Computed values

## Ti2PdGe2 (space group P4/mbm)
DFT (LDA) results
V/N: 15 Å³ per atom